Computed values

Task: estimate the TASK on r²SCAN geometries result for SiGe (F-43m) with Ga on 3.12% of the Ge sites (7.3×10²⁰ cm⁻³) (ordered alloy, periodic array of neutral dopants, at the undoped r2SCAN lattice, no spin-orbit coupling) (remark: not checked against measurements).
Answer: doped-to-undoped band velocity ratio at the Fermi surface, corrected for supercell band folding 1, unfolded-band spectral weight at kF 94 %, fraction of the band's weight on gallium at the Fermi surface 4.3 % and projected weight of the undoped band on the atom to be replaced, at the Fermi surface 1.9 %

Task: estimate the PBEsol on r²SCAN+rVV10 geometries result for polar o-HfO2 (011) (bulk Pmn2_1, free-standing slab, 5 cation layers) (indexed on a 3.4 × 5.1 × 3.8 Å cell, with 2 H2O taken up on each face per 43 Å² cell, faces named by its polarization as cut) (remark: the same calculation in r2SCAN+rVV10 missed its lab check; the film left that phase as it relaxed, and what it became depends on the search; rough, as the bare film leaves this phase).
Answer: adsorption energy per H2O relative to the bare film (negative if favorable) -1.379 eV

Task: estimate the transition-state theory on HSE06-D3(BJ)//r²SCAN+rVV10 result for the reaction Si-H* + SiH3Cl → Si-Cl* + SiH4 on H-terminated Si(100)-(2×1), one H per surface dimer atom (1.18 nm² cell, gas at 10 Pa) (remark: not checked against measurements).
Answer: log10 of the desorption rate constant of the gaseous product in s⁻¹ at 250 °C 12.6

Task: estimate the ωB97M-V//ωB97X-D3(BJ) result for the gas-phase dissociation SiI(NMe2)3⁻ → Si(NMe2)3 + I⁻ (remark: not checked against measurements; the ion is at best metastable; a dipole-bound anion wouldn't show in this basis).
Answer: dissociation energy (T = 0 K) 0.38 eV

Q: What does r²SCAN+rVV10 with PBEsol's Born charges and ε∞ give for TiO2 in the rutile structure with Sn occupying 1 of the Ti sites in 8 formula units ((101) film clamped to the lattice of SnO2, space group P1, the ideal rutile cell's axes, single domain at 0 K and fixed strain) (remark: this method missed its lab check; for one orientation of the dopants; the cell is polar, so this may be a frozen ferroelectric's response; undoped rutile TiO2 comes out much too soft)?
A: The smallest eigenvalue of the static dielectric tensor is 77.0, the intermediate principal component of the diagonalized static dielectric tensor is 96.7 and the ε_static (largest eigenvalue) is 136.

Q: What does r2SCAN give for an In atom (bonded to 6 O; 2.71 Å from the defect) at interstitial H (charge +1; as a hydroxyl; nearest metals Zn at 2.4 Å, Zn at 2.5 Å, Ga at 2.6 Å, In at 2.7 Å and In at 2.8 Å) in amorphous In-Ga-Zn oxide (In:Ga:Zn = 4:2:3) (remark: not checked against measurements; a learned potential made the glass; without the cell's charged background, about 0.2 eV higher per unit of positive charge; with the core hole its sign may differ)?
A: The In 1s binding energy shift in the initial-state approximation, relative to the In mean in the pristine film is -0.10 eV and the In 1s binding energy shift in the initial-state approximation, relative to the same atom without the defect is 0.12 eV.

Task: estimate the r²SCAN+rVV10 result for a defect-free freestanding 1H-WS2 monolayer with one He atom on it (remark: r2SCAN+rVV10 missed its lab check on the few such cases measured).
Answer: permeation TS energy (gas-phase reference) 5.90 eV, adsorption energy at the physisorption minimum (negative for binding) -0.011 eV, relative energy ΔE at the minimum within the pore (free-gas reference) 5.80 eV, Ea for membrane permeation (from the physisorbed state) 5.91 eV and maximum energy along the penetration path relative to the in-pore well 0.098 eV

Q: What does r²SCAN+rVV10 give for the reaction Hf(NMe2)4 → Hf(NMe2)3* + NMe2* (Hf(NMe2)4 = tetrakis(dimethylamido)hafnium) at a full inhibitor layer of thiophene (bound by thiophene → C4H3S* + ½ H2; 4.7 per nm²), less one molecule per cell, on pristine Cu(111) (1.48 nm² cell) (remark: not checked against measurements; a surface atom is drawn up, over an unknown barrier; the inhibitors move aside, over an unknown barrier)?
A: The ΔE, separated reactants → adsorbed products is 1.06 eV.